Simulation summary

formula  system  functional  remark  non-dissociative adsorption energy (negative if bound) [eV]
amorphous HfO2 film surface with an areal OH density of 6.7/nm²  pyridine adsorbed, slab cell with a surface area of 1.19 nm²  rev-vdW-DF2//r2SCAN+rVV10  not checked against measurements; one patch of a glass that a learned potential made  -1.19